Simulation summary

According to PBEsol, Zn₂PN₃ (space group Cmc2₁) (+1% uniaxial strain parallel to [100]) has an elastic strain energy of 0.870 meV per atom and an applied uniaxial stress (σ > 0 for tension) of 2.685 GPa.

According to vdW-DF-C09, MgZnO₂ (space group P-4m2) (+2% biaxial strain parallel to (001), zero out-of-plane strain) has an elastic strain energy of 7.787 meV per atom and a mean in-plane normal stress in the tension-positive convention of 5.064 GPa.